First-principles data

HSE06 ΔSCF on r2SCAN+rVV10 geometries predicts that a B atom (bonded to 3 Cl, and to O of the surface) of intact adsorbed BCl3 on aminated m-HfO2(001) with 3.8 bridging NH2/nm² and 3.8 bridging OH/nm² (at a coverage of 0.95/nm²) (remark: its lab check passed, but had no case like this; the surface is metastable, as it has a lower form) has a binding energy E_b of the boron 1s level with respect to the vacuum level of the surface without adsorbates (calibrated to one measured line) of 197.24 eV.